First-principles data

Calculations on Cl2 adsorbate on non-crystalline HfO2 with an areal density of 6.7 OH groups per nm² (coverage 0.84 per nm², intact) with r2SCAN+rVV10 (remark: one small patch, and a learned potential made the glass) yield a surface preparation energy (distortion to the adsorption geometry) of 0.12 eV, an E(adsorbate in adsorbed geometry) − E(relaxed free adsorbate) of 0.11 eV, an interaction energy of the deformed adsorbate and surface of -0.91 eV, a dispersion component of the adsorption energy from the nonlocal correlation functional of -0.27 eV, a change in zero-point vibrational energy on adsorption of 0.02 eV and a highest harmonic wavenumber of the adsorbate of 381 cm⁻¹.
Calculations on AlH3(NEtMe2) adsorbed on α-cristobalite SiO2(101) with 4.9 single silanols per nm² (coverage 0.61 per nm², intact) with r2SCAN+rVV10 yield a surface preparation energy (distortion to the adsorption geometry) of 0.26 eV, an E(adsorbate in adsorbed geometry) − E(relaxed free adsorbate) of 0.17 eV, an interaction energy of the deformed adsorbate and surface of -1.27 eV and a dispersion component of the adsorption energy from the nonlocal correlation functional of -0.31 eV.
With r2SCAN+rVV10, we obtain for HexSH adsorbed on hydroxylated α-Al2O3(0001), with 15.3 bridging OH per nm² (coverage 0.73 per nm², intact) a surface preparation energy (distortion to the adsorption geometry) of 0.02 eV, an E(adsorbate in adsorbed geometry) − E(relaxed free adsorbate) of 0.06 eV, an interaction energy of the deformed adsorbate and surface of -0.89 eV and a dispersion component of the adsorption energy from the nonlocal correlation functional of -0.43 eV.
Calculations on trifluoroacetylacetone (enol) adsorbed on β-Si3N4(0001) with 6.0 NH2 and 6.0 NH per nm² (coverage 0.67 per nm², intact) with r2SCAN+rVV10 (remark: at best metastable, as a reacted form is lower in r2SCAN+rVV10) yield a surface preparation energy (distortion to the adsorption geometry) of 0.02 eV, an E(adsorbate in adsorbed geometry) − E(relaxed free adsorbate) of 0.01 eV, an interaction energy of the deformed adsorbate and surface of -0.60 eV and a dispersion component of the adsorption energy from the nonlocal correlation functional of -0.33 eV.
Calculations on SiH(NMe2)3 adsorbed on Si(111), with one CH3 on each top Si atom (coverage 0.87 per nm², intact) with r2SCAN+rVV10 yield a surface preparation energy (distortion to the adsorption geometry) of 0.01 eV, an E(adsorbate in adsorbed geometry) − E(relaxed free adsorbate) of 0.01 eV, an interaction energy of the deformed adsorbate and surface of -0.49 eV and a dispersion component of the adsorption energy from the nonlocal correlation functional of -0.38 eV.
Calculations on ZrCp(NMe2)3 adsorbed on Ir(111), with a quarter layer of O in fcc hollows (2×2) (coverage 0.98 per nm², intact) with r2SCAN+rVV10 yield a surface preparation energy (distortion to the adsorption geometry) of 0.30 eV, an E(adsorbate in adsorbed geometry) − E(relaxed free adsorbate) of 2.09 eV, an interaction energy of the deformed adsorbate and surface of -4.80 eV and a dispersion component of the adsorption energy from the nonlocal correlation functional of -1.28 eV.
With r2SCAN+rVV10, we obtain for NiCp2 adsorbed on bare TiN(100) (coverage 0.86 per nm², intact) (remark: at best metastable, as a reacted form is lower in r2SCAN+rVV10) a surface preparation energy (distortion to the adsorption geometry) of 0.07 eV, an E(adsorbate in adsorbed geometry) − E(relaxed free adsorbate) of 0.01 eV, an interaction energy of the deformed adsorbate and surface of -0.99 eV and a dispersion component of the adsorption energy from the nonlocal correlation functional of -0.50 eV.
With r2SCAN+rVV10, we obtain for imidazole adsorbed on Ru(0001), with a quarter layer of O in hcp hollows (2×2) (coverage 0.99 per nm², intact) a surface preparation energy (distortion to the adsorption geometry) of 0.08 eV, an E(adsorbate in adsorbed geometry) − E(relaxed free adsorbate) of 0.04 eV, an interaction energy of the deformed adsorbate and surface of -1.88 eV and a dispersion component of the adsorption energy from the nonlocal correlation functional of -0.41 eV.
With r2SCAN+rVV10, we obtain for HfBr4 adsorbed on Mo(110)-(2×1)-O with 0.5 ML O in threefold hollows (coverage 0.89 per nm², intact) (remark: partly dissociated, with a bond stretched by over 18%) a surface preparation energy (distortion to the adsorption geometry) of 0.76 eV, an E(adsorbate in adsorbed geometry) − E(relaxed free adsorbate) of 2.87 eV, an interaction energy of the deformed adsorbate and surface of -6.81 eV, a dispersion component of the adsorption energy from the nonlocal correlation functional of -0.94 eV, a change in zero-point vibrational energy on adsorption of 0.02 eV and a highest harmonic wavenumber of the adsorbate of 254 cm⁻¹.
With r2SCAN+rVV10, we obtain for AlCl3 on an initially clean TiO2(001) surface, anatase polymorph (coverage 0.78 per nm², intact) (remark: partly dissociated, with a bond stretched by over 18%; the real surface's reconstruction is left out; a bond of the surface opens) a surface preparation energy (distortion to the adsorption geometry) of 2.82 eV, an E(adsorbate in adsorbed geometry) − E(relaxed free adsorbate) of 3.86 eV, an interaction energy of the deformed adsorbate and surface of -11.17 eV, a dispersion component of the adsorption energy from the nonlocal correlation functional of -0.32 eV, a change in zero-point vibrational energy on adsorption of 0.04 eV and a highest harmonic wavenumber of the adsorbate of 563 cm⁻¹.
Calculations on W(CO)6 adsorbed on NH2/NH3-terminated AlN(0001), 3 NH2 and 1 NH3 per 4 top Al atoms (coverage 1.00 per nm², intact) with r2SCAN+rVV10 (remark: the slab has an unscreened polarization field) yield a surface preparation energy (distortion to the adsorption geometry) of 0.01 eV, an E(adsorbate in adsorbed geometry) − E(relaxed free adsorbate) of 0.01 eV, an interaction energy of the deformed adsorbate and surface of -0.50 eV and a dispersion component of the adsorption energy from the nonlocal correlation functional of -0.35 eV.
With r2SCAN+rVV10, we obtain for RuCp2 adsorbed on Co(0001), with a full layer of H in fcc hollows (coverage 1.19 per nm², intact) a surface preparation energy (distortion to the adsorption geometry) of 0.00 eV, an E(adsorbate in adsorbed geometry) − E(relaxed free adsorbate) of 0.00 eV, an interaction energy of the deformed adsorbate and surface of -0.55 eV and a dispersion component of the adsorption energy from the nonlocal correlation functional of -0.48 eV.
Calculations on SiH3(NMe2) adsorbed on Ge(100)-(2×1), with one H on each dimer atom (coverage 0.78 per nm², intact) with r2SCAN+rVV10 yield a surface preparation energy (distortion to the adsorption geometry) of 0.01 eV, an E(adsorbate in adsorbed geometry) − E(relaxed free adsorbate) of 0.01 eV, an interaction energy of the deformed adsorbate and surface of -0.39 eV and a dispersion component of the adsorption energy from the nonlocal correlation functional of -0.29 eV.
Calculations on HfCl4 adsorbed on the clean Cu(100) surface (coverage 0.99 per nm², intact) with r2SCAN+rVV10 yield a surface preparation energy (distortion to the adsorption geometry) of 0.33 eV, an E(adsorbate in adsorbed geometry) − E(relaxed free adsorbate) of 2.68 eV, an interaction energy of the deformed adsorbate and surface of -4.73 eV, a dispersion component of the adsorption energy from the nonlocal correlation functional of -0.69 eV, a change in zero-point vibrational energy on adsorption of 0.01 eV and a highest harmonic wavenumber of the adsorbate of 300 cm⁻¹.